Calculated properties

At the r2SCAN+rVV10 level, a free-standing (111) slab of polar orthorhombic (Pca21) Hf0.5Zr0.5O2 with 3 cation layers (spontaneous polarization along c, Hf and Zr on alternating atomic planes, 1 × 2 lateral cell, positive face gains and negative face loses 1 O²⁻ per 91 Å²) (remark: not checked against measurements) shows a σ_surf along the 7.14 Å cell vector (tension-positive convention) of 4.10 N/m, a transverse surface stress (90° to the 7.14 Å cell axis, tensile > 0) of 3.52 N/m and an abs. shear surface stress (along the 7.14 Å cell axis) of 0.70 N/m.